Simulation summary

At the r2SCAN ΔSCF on r2SCAN+rVV10 geometries level, a C atom (bonded to 3 H and N; one of 6 alike) of intact adsorbed HfCp(NMe2)3 on dried a-SiO<sub>2</sub> with strained, exposed Si atoms and 1.4 free OH groups per nm² (at a coverage of 0.69/nm²) (remark: its lab check passed, but had no case like this; one small patch, and a learned potential made the glass; the surface is metastable, as it has a lower form; partly dissociated, with a bond stretched by over 18%) shows a C 1s binding energy (referenced to the vacuum level of the adsorbate-free surface, calibrated to one measured line) of 291.59 eV.